1. VWMo (#42): r²SCAN E_f -0.08 eV atom⁻¹
2. K3V5Se10 (#1): GGA-PBE E_f -0.88 eV atom⁻¹
3. W8Os2C7 (#166): r²SCAN E_f -0.09 eV atom⁻¹
4. Li7AlSi2 (R-3m): GGA-PBE E_f -0.24 eV atom⁻¹
5. ScTaO4 (I41/a): GGA-PBE E_f -3.11 eV atom⁻¹
6. KNaBe2N2 (#41): GGA-PBE E_f -0.54 eV atom⁻¹
7. Li2CuMn3O8 (#12): r²SCAN+U E_f -1.85 eV atom⁻¹
8. CuMn2Cl6 (C2/m): r²SCAN+U+rVV10 E_f -1.28 eV atom⁻¹
9. HgTi4WF4 (#8): r²SCAN+rVV10 E_f -1.94 eV atom⁻¹
10. Mo3O3Cl11 (#8): r²SCAN+U+rVV10 E_f -1.09 eV atom⁻¹
11. AgMgO2 (#140): r²SCAN E_f -1.42 eV atom⁻¹
12. CaNi(SeO3)2 (P21/c): r²SCAN+U E_f -1.57 eV atom⁻¹
13. protactinium diantimonide (#129): r²SCAN+rVV10 E_f -0.63 eV atom⁻¹
14. Li3Ni5O8 (R-3m): r²SCAN+U E_f -1.42 eV atom⁻¹
15. AlNb3O6 (#182): r²SCAN E_f -2.71 eV atom⁻¹
16. chalcopyrite CuInSe2 (I-42d): r²SCAN E_f -0.56 eV atom⁻¹ [lab value: formation enthalpy = -200 kJ/mol]
17. Tl3Fe2Br2Cl7 (#12): r²SCAN+U+rVV10 E_f -1.05 eV atom⁻¹
18. RbAu3S2 (#164): r²SCAN E_f -0.53 eV atom⁻¹
19. KAgZn2F6 (#123): r²SCAN E_f -2.42 eV atom⁻¹
20. aluminum orthoborate (#15), treated as non-magnetic: GGA-PBE E_f -2.63 eV atom⁻¹
21. CsSnF5 (#12): r²SCAN E_f -2.88 eV atom⁻¹
22. Li3Fe2V3O8 (#12): r²SCAN+U E_f -2.20 eV atom⁻¹
23. Ca5Mn2O8 (Immm): r²SCAN E_f -2.81 eV atom⁻¹
24. Ba2CeO4 (Cmce): r²SCAN E_f -3.24 eV atom⁻¹